PBE+D3(BJ) predicts that CaZnCl4 in P2/m has a ⟨d<sub>NN</sub>⟩ (Ca site, 6-fold coordination) of 2.709 Å.
r2SCAN gives CaVAsO<sub>6</sub> in Cm a ⟨d<sub>NN</sub>⟩ (Ca site, 6-fold coordination) of 2.358 Å.
PBE gives CaSnZn<sub>2</sub>O<sub>4</sub> in C2/m a ⟨d<sub>NN</sub>⟩ (Ca site, 6-fold coordination) of 2.360 Å.